Computed values

compound, case, theory, remark, "E(+2/+1) − E_V, with E_V of amorphous In3GaZn2O8 [eV]"
O_i point defect near the interface of a-HfO2 on a-In3GaZn2O8, "at a depth of 5.9 Å in amorphous HfO2 from interface 1, bonded to 2 Hf + 1 O for q = +2 and to 3 Hf for q = -2", TASK, one site in one model; a metastable level in HSE06; the glass itself may hold the carrier; includes a wider rearrangement of the stack; the defect moves or rebonds away from this site; not converged with the cell's size; the same calculation in HSE06 missed its lab check, 1.13